compound, space group, system, observed, method, result
K2NaS3C3N3, R3, -, -, r²SCAN, density 1.71 g cm⁻³; formation energy with respect to competing phases 73 meV atom⁻¹; cohesive energy per atom 4.55 eV per atom
Sn2TlCsTe4, I222, -, -, r2SCAN+rVV10, computed energy gap 0.30 eV
Pd3CaP, Aea2, -, -, r²SCAN, formation energy -0.85 eV per atom
As4O4Cl4, I-4, -, -, r2SCAN+rVV10, formation energy -1.08 eV per atom
ZnB2Se4, I-4, -, -, r²SCAN, static εr 9.0
Li2GeSe3, Cmc21, temperature: 300, -, Boltzmann equation in r2SCAN, "isotropic average of the lattice thermal conductivity tensor at 300 K (Boltzmann transport, r2SCAN meta-GGA) 3.35 W/(m K)"
Cu3Cl4, I-42m, -, -, B3LYP, computed energy gap 0.00 eV
stannite GaZn2CuS4, -, -, -, DD-r2SCANH with spin-orbit coupling, computed energy gap 2.92 eV
OsSc2YC4, Immm, -, -, BEEF-vdW, volume 12.5 Å^3/atom
HfBF, P-3m1, "wavelength: 633, thickness: 10", -, GGA-PBEsol, "minimum plasma energy over polarizations 0.03 eV; optical reflectance for 633 nm light 41 %; Q_LSP (−ε′/ε″) at 633 nm 0.00; L* 61; a* (+ red, − green) 14; CIELAB b* -6"
HgCu2SiTe4, P-42m, -, "HgCu2SiTe4 (tetragonal, I-42m): density = 6.5416 g/cm³ (calculated from X-ray cell)", r2SCAN+rVV10, density 6.50 g cm⁻³; formation energy with respect to competing phases 40 meV atom⁻¹; cohesive energy per atom 3.07 eV per atom
ordered TlI1.5Br0.5, I4mm, -, -, r²SCAN, r2SCAN electronic dielectric constant 6.16